Simulation summary

Ba4PIBr4 [Cm] by r2SCAN => mean distance from I to its 3 nearest neighbours 3.482 Å, mean distance from Br to its 3 nearest neighbours 3.282 Å